Computed values

Compound  Space group  Case  Theory  Remark  Result  experimental value
Y4BiPdSe3  R3m  -  r²SCAN+rVV10  -  energy of formation -1.59 eV per atom  -
trigonal Al4Zn4MgCaGe4  P3m1  -  DFT-r2SCAN  -  bulk modulus 65 GPa  -
cubic HgMg3  Pm-3m  -  G0W0@r²SCAN  -  lifetime of electrons at 2 eV by G0W0 8.3 fs; inelastic mean free path of electrons at 2 eV by G0W0 10.3 nm; inelastic mean free path of electrons at 5 eV by G0W0 2.4 nm; lifetime of holes at 2 eV by G0W0 6.8 fs; inelastic mean free path of holes at 2 eV by G0W0 7.2 nm  -
orthorhombic BiSbSe3  Pnma  -  r²SCAN+rVV10  -  net moment 0.00 μB per atom  -
hexagonal GaNi  P6/mmm  -  DFT-r2SCAN  -  spin polarisation of the current, negative for the minority spin 0.00 %; lowest plasma frequency of any direction 3.10 eV; highest plasma frequency of any direction 8.67 eV; resistivity times mean free path 11.7 10⁻¹⁶ Ω m²; resistivity times mean free path, along the best axis 5.2 10⁻¹⁶ Ω m²; resistivity times mean free path, along the worst axis 30.8 10⁻¹⁶ Ω m²  -
monoclinic Zn6TlNaK2O8  P2_1  -  DFT-r2SCAN  -  energy of formation -1.47 eV per atom  -
tetragonal HgBa2  I4/mmm  -  DFT-PBEsol  -  bulk modulus 18 GPa  -
tetragonal Sn2InBr5 (001) surface  I4/mcm  -  r²SCAN+rVV10  -  surface energy 0.19 J/m²  -
calcite-type sodium nitrate  -  -  DFT-r2SCAN  -  energy of formation -1.01 eV per atom  formation enthalpy -467.9 kJ/mol (298 K)
cubic IrCoSb6  Pn-3  -  DFT-r2SCAN  -  volume 24.3 Å³ per atom  -
tetragonal VCuLi2S4 (100) surface  P-42m  -  DFT-r2SCAN  -  ionization potential 4.35 eV  -
tetragonal Zn4BaSe5  P-4m2  -  r²SCAN+rVV10  -  net moment 0.00 μB per atom  -
B4CN2  Imma  -  DFT-r2SCAN  -  density 3.10 g/cm³; energy above competing phases 276 meV/atom; cohesive energy 6.55 eV/atom; states at Fermi level 0.07 per eV per atom  -
Mg4NiO5  R-3m  -  r²SCAN+U  -  theoretical band gap 3.96 eV  -
hexagonal AuSr3Si5  P-62m  gap: HSE06, wavelength: 365, period: 100, width: 30, height: 150  an index that was given by hand  with an index that was given by hand  wire grid's extinction ratio at 365 nm 29.5 dB; wire grid's transmittance at 365 nm 66 %; film's refractive index n at 365 nm 2.48; film's extinction coefficient k at 365 nm 2.65  -
LiBO2  Cmc21  (110) surface  DFT-r2SCAN  -  ionization potential 6.55 eV  -